tetragonal MgHg2BeTe4 in P-4m2 by HISS → lowest optical phonon at the zone centre (negative if imaginary) 27.45 cm⁻¹